Calculated properties

## 21R-SiC
PBE results
calculated band gap: 1.86 eV
measured: band gap 2.86 eV (21R, exciton energy gap, at 4.2 or 6 K)

## ordered Cd0.5Hg0.5Te (P-4m2), external pressure of 3 GPa
HSE06 results
calculated band gap: 0.81 eV

## HfZr2NbO8 (Pmm2), -1.5% uniaxial deformation along [100]
PET-MAD-S 1.6 (machine-learned potential) results
volume: 10.9 A^3/atom

## Eu2Pd2In (C2/c)
PBE+U results
formation energy from the elements: -0.68 eV per atom

## YIn2AlN4 (I-4m2)
PET-OMAD-S (machine-learned potential) results
remark: without LO-TO splitting
highest phonon wavenumber at q = 0 (without LO–TO splitting): 570 1/cm

## SnTe, sheet
PBE results
lowest zone-center optical phonon frequency (negative if imaginary): 40.51 1/cm

## Ge3C (P-4m2), -2.4% equibiaxial strain in (110)
PBEsol results
lattice strain Δd/d0 of the (110) planes: 1.856 %

## rock-salt SnSe (Fm-3m), -0.8% biaxial strain in the (001) plane
PBEsol results
remark: without LO-TO splitting
highest phonon wavenumber at q = 0 (without LO–TO splitting): 54 1/cm

## CdZn2S3 (Imm2)
PBEsol results
volume: 21.2 A^3/atom

## eta-Hf3N2 (R-3m), +1% uniaxial strain along [0001]
PBE results
average lateral strain: -0.239 %

## GeSSe, sheet, on the lattice of SnSSe
HSE03 results
ionization potential (IP): 6.64 eV

## ordered CuIn0.5Ga0.5O2 (P-3m1)
PBEsol results
calculated density: 6.390 g cm⁻³
mean nearest-neighbour (NN) spacing: 1.896 angstrom
a: 3.127 angstrom
c-axis lattice parameter: 11.52 angstrom
average of the 6 shortest interatomic distances from the Ga site: 2.042 angstrom

## BaSrZr2O6 (Fm-3m)
SevenNet-0 (machine-learned potential) results
isotropic shear modulus μ (Hill approximation): 87.35 GPa
E_VRH: 220.6 GPa
elastic stiffness c11: 298.2 GPa
elastic stiffness c12: 83.28 GPa
elastic stiffness c44: 76.03 GPa
Poisson's ratio (Voigt–Reuss–Hill average): 0.263

## YScTa2O8 (P2), +1.5% uniaxial deformation along [100]
LDA results
maximum first-shell bond length around yttrium: 2.327 angstrom
average lateral strain: -1.060 %

## VTaC2 (P-6)
MACE-MPA-0 (machine-learned potential) results
B0: 234 GPa

## Ir6MoSi6 (P6/mmm)
MACE-MPA-0 (machine-learned potential) results
formation energy from the elements: -0.24 eV per atom

## ordered InGa0.5Al0.5O3 (P-6m2), +0.8% uniaxial deformation along [0001]
PBE results
volume: 11.7 A^3/atom

## AlAsO4 (P3221)
PBE results
remark: doubtful
mh* (harmonic average over directions): 4.019 mₑ

## Pb6CdSe7 (R-3m)
r²SCAN results
mh* (harmonic average over directions): 0.165 mₑ

## Al3B3N5Sb (P3m1)
SCAN results
remark: doubtful: the cells may differ in a second way, such as a distortion that only some of them made, so their differences needn't come from the stated change
N(E) within ~0.4 eV of EF: 0.130 states/eV per atom

## ordered Sc0.6Ga0.4N (R-3m)
PBE results
mh* (harmonic average over directions): 0.496 mₑ

## NiAgSe2S2 (P2/m)
PBEsol results
N(E) within ~0.2 eV of EF: 0.533 states/eV per atom

## A15 Cr3Ge, -3% [110] uniaxial strain, lateral dimensions fixed
LDA results
N(E) within ~0.2 eV of EF: 0.712 states/eV per atom

## ordered AlSe0.5S0.5 (P3m1), P3m1-ordered, unlike-pair fraction 33%
PBE+D3(BJ) results
calculated density: 2.981 g cm⁻³
mean nearest-neighbour (NN) spacing: 2.382 angstrom
a: 3.637 angstrom
c-axis lattice parameter: 32.08 angstrom